Calculated properties

Calculations on a neutral vacant As site (VAs) (site 3 of 4) in triclinic As$_{4}$Ga$_{3}$In$_{5}$Sb$_{4}$ (space group No. 1) (32-atom cell, from the pure elements) with PBEsol yield a formation enthalpy of 1.7 eV.

With r²SCAN+D3(BJ)-ATM, we obtain for a neutral vacant Zr site (VZr) in monoclinic O$_{6}$Sr$_{2}$TiZr (space group No. 12) (40-atom cell, from the pure elements) a formation enthalpy of 16.9 eV.